Simulation summary

We ran HSE on the Mg-Nb-Pd compound MgNbPd₆ [P4/mmm] and found that its ΔEf is -0.7 eV atom⁻¹.
We ran M08-HX on InSeS₂ [P1] and found that its calculated energy gap is 4.0 eV.
When Cu2SbAsS8 [C2] is calculated with vdW-DF3-opt2, the calculated direct band gap is 0.886 eV.
When Pb2BiI [R-3m] is calculated with DFT-LDA, the V/N is 35 A^3/atom.